heavily Si-doped InN (P6₃mc) at a doping level of 4.5×10²⁰ cm⁻³ (1.39% of In replaced), periodic arrangement of neutral dopant atoms, cell size and shape as in the undoped r2SCAN bulk by r²SCAN (remark: not checked against measurements) => spin-orbit-induced change in the band-filling energy E_F − E_c of the undoped host at equivalent rigid-band electron doping -0.003 eV
β-Ga2O3 (space group C2/m) doped with 1.6×10²¹ cm⁻³ Ta (4.17% substitution on the Ga sublattice), neutral charge state, periodic dopant images, 6 O nearest neighbours, cell held at the pristine r2SCAN lattice, point symmetry m (Cs) by r²SCAN (remark: not checked against measurements) => spin-orbit-induced change in the band-filling energy E_F − E_c of the undoped host at equivalent rigid-band electron doping 0.000 eV